Simulation summary

formula	symmetry	system	method	remark	result
CoZnAsBr	R3m	-2.4% biaxial strain in the (0001) plane	PBEsol	-	N(E) within ~0.2 eV of E<sub>F</sub> 0.321 states/eV per atom; average band velocity magnitude at E<sub>F</sub> 3.415 10⁵ m/s; strain energy E<sub>s</sub> 7.090 meV/atom; average in-plane stress (tensile positive) -2.471 GPa
MoReS4	P-6m2	at 1.5 GPa	PBE+D3(BJ)	-	N(E) within ~0.2 eV of E<sub>F</sub> 0.524 states/eV per atom
Ba2TiRuO6	P4/mmm	-	LDA	-	N(E) within ~0.2 eV of E<sub>F</sub> 0.393 states/eV per atom; shear modulus (VRH average) 118.3 GPa; Hill Young's modulus E<sub>H</sub> 297.3 GPa; elastic constant C<sub>11</sub> 349.2 GPa; elastic constant C<sub>12</sub> 124.6 GPa; elastic constant C<sub>13</sub> 126.2 GPa
ordered NiGe<sub>0.25</sub>Si<sub>0.75</sub>	Pm	uniaxial strain ∥ [001]: +1.5%	r²SCAN+rVV10	-	N(E) within ~0.2 eV of E<sub>F</sub> 0.266 states/eV per atom
Y<sub>2</sub>C<sub>2</sub>IBr	-	two-dimensional crystal, in-plane uniaxial ε = +1.5%, ⊥ shortest lattice translation	PBE	doubtful: the k-mesh, or the interpolation on it, may be too coarse	N(E) within ~0.2 eV of E<sub>F</sub> 0.320 states/eV per atom
PdTiSi<sub>2</sub>	Pmc2<sub>1</sub>	uniaxial strain ∥ [001]: -1.2%	PBEsol	-	N(E) within ~0.2 eV of E<sub>F</sub> 0.425 states/eV per atom; strain energy E<sub>s</sub> 0.598 meV/atom; uniaxial stress σ (positive in tension) -1.171 GPa
MoTaN	P4/nmm	under biaxial strain of -1.5% in the (110) plane	PBEsol	-	N(E) within ~0.2 eV of E<sub>F</sub> 0.248 states/eV per atom; strain energy E<sub>s</sub> 12.85 meV/atom; average in-plane stress (tensile positive) -11.61 GPa
Sn<sub>2</sub>Sc<sub>2</sub>S<sub>5</sub>	-	two-dimensional crystal, at the lattice parameters of Sc<sub>2</sub>Ge<sub>2</sub>S<sub>5</sub>	WC+SOC	-	N(E) within ~0.2 eV of E<sub>F</sub> 0.129 states/eV per atom
Ti2Ta2Ru5Ni	P4mm	on the lattice of Ti2Ta2Co5Ni	r2SCAN	-	N(E) within ~0.2 eV of E<sub>F</sub> 0.641 states/eV per atom
OsNbLi<sub>2</sub>O<sub>6</sub>	R3	under biaxial strain of -1.2% in the (0001) plane	PBE+rVV10L	-	N(E) within ~0.2 eV of E<sub>F</sub> 0.602 states/eV per atom
Ti2NbCu3	P3m1	at 15 GPa	rSCAN	doubtful: the k-mesh, or the interpolation on it, may be too coarse	N(E) within ~0.2 eV of E<sub>F</sub> 0.904 states/eV per atom
HfSeTe	P-3m1	on the lattice of MoSeTe	r²SCAN+rVV10	-	N(E) within ~0.2 eV of E<sub>F</sub> 0.726 states/eV per atom
Ga<sub>2</sub>AgHf	P4/mmm	under biaxial strain of -1.5% in the (001) plane	r2SCAN	-	N(E) within ~0.2 eV of E<sub>F</sub> 0.298 states/eV per atom; average band velocity magnitude at E<sub>F</sub> 7.564 10⁵ m/s; average in-plane stress (tensile positive) -3.256 GPa
B2 RuSi	-	-	revTPSS	-	N(E) within ~0.2 eV of E<sub>F</sub> 0.117 states/eV per atom; ħω_p (directional average) 5.680 eV; product of resistivity and electron mean free path, averaged over directions 17.49 10⁻¹⁶ Ω m²
marcasite-type NiSb<sub>2</sub>	-	under biaxial strain of +2.4% in the (001) plane	SCAN	-	N(E) within ~0.2 eV of E<sub>F</sub> 0.462 states/eV per atom
trigonal TaWMo3P5	P3m1, #156	-2.4% biaxial strain in (10-10), no Poisson relaxation	optB88-vdW	-	N(E) within ~0.2 eV of E<sub>F</sub> 0.377 states/eV per atom
AlBNP	Cm	+1% uniaxial strain along [001]	r2SCAN	-	N(E) within ~0.2 eV of E<sub>F</sub> 0.054 states/eV per atom; strain energy E<sub>s</sub> 0.926 meV/atom; uniaxial stress σ (positive in tension) 2.347 GPa
NaCl-type SnP	-	-	r2SCAN	-	N(E) within ~0.2 eV of E<sub>F</sub> 0.321 states/eV per atom; average band velocity magnitude at E<sub>F</sub> 13.79 10⁵ m/s
ordered Ti<sub>0.5</sub>Hf<sub>0.5</sub>Si<sub>2</sub>	F222	at the lattice parameters of TiTaSi<sub>4</sub>	PW91	-	N(E) within ~0.2 eV of E<sub>F</sub> 0.333 states/eV per atom
TaNbS2Se2	-	sheet, +1.6% biaxial strain in its plane	LDA	-	N(E) within ~0.2 eV of E<sub>F</sub> 0.538 states/eV per atom; strain energy E<sub>s</sub> 5.381 meV/atom; avg. in-plane σ<sub>2D</sub> (tension > 0) 1.680 N/m
ordered RuBr<sub>1.5</sub>I<sub>1.5</sub>	Amm2	under biaxial strain of +1.6% in the (100) plane, other dimensions fixed	PBE+D3(BJ)	-	N(E) within ~0.2 eV of E<sub>F</sub> 0.782 states/eV per atom; strain energy E<sub>s</sub> 1.155 meV/atom; average in-plane stress (tensile positive) 0.498 GPa
NbTa<sub>2</sub>N<sub>3</sub>	Cm	under biaxial strain of -2.4% in the (001) plane	WC	doubtful	N(E) within ~0.2 eV of E<sub>F</sub> 0.055 states/eV per atom
Ni<sub>3</sub>PSn<sub>2</sub>Cl	R3m	uniaxial strain ∥ [11-20]: +1%	vdW-DF-C09	-	N(E) within ~0.2 eV of E<sub>F</sub> 0.505 states/eV per atom
GeSi<sub>4</sub>C<sub>4</sub>Sn	Imm2	under biaxial strain of -1% in the (001) plane	GFN1-xTB (tight binding)	-	N(E) within ~0.2 eV of E<sub>F</sub> 0.179 states/eV per atom; strain energy E<sub>s</sub> 2.157 meV/atom; average in-plane stress (tensile positive) -2.617 GPa
rock-salt ZnS	Fm-3m	-	rev-vdW-DF2	doubtful	N(E) within ~0.2 eV of E<sub>F</sub> 0.133 states/eV per atom
Cu<sub>3</sub>PSb	Pmm2	at the lattice parameters of Cu<sub>3</sub>PAs	SCAN	-	N(E) within ~0.2 eV of E<sub>F</sub> 0.427 states/eV per atom
Zr<sub>2</sub>SnTe<sub>6</sub>	P-3m1	at the lattice parameters of SnPt<sub>2</sub>Te<sub>6</sub>	r²SCAN+rVV10	-	N(E) within ~0.2 eV of E<sub>F</sub> 0.304 states/eV per atom
Ni<sub>2</sub>RuGe	Fm-3m	-	LAK	-	N(E) within ~0.2 eV of E<sub>F</sub> 1.044 states/eV per atom; average band velocity magnitude at E<sub>F</sub> 1.933 10⁵ m/s
alpha-SnO	-	-	LDA	-	N(E) within ~0.2 eV of E<sub>F</sub> 0.065 states/eV per atom; shear modulus (VRH average) 31.32 GPa; Hill Young's modulus E<sub>H</sub> 77.22 GPa; elastic constant C<sub>11</sub> 105.6 GPa; elastic constant C<sub>12</sub> 89.83 GPa; elastic constant C<sub>13</sub> 16.46 GPa
TaPbO<sub>3</sub>	Pm-3m	-	optB88-vdW	-	N(E) within ~0.2 eV of E<sub>F</sub> 0.432 states/eV per atom
C15 Cu<sub>2</sub>Mg	-	-	LDA (VWN)	-	N(E) within ~0.2 eV of E<sub>F</sub> 0.404 states/eV per atom
ordered Hf<sub>0.5</sub>Ti<sub>0.5</sub>Si	Cmmm	-	LDA (VWN)	-	N(E) within ~0.2 eV of E<sub>F</sub> 0.541 states/eV per atom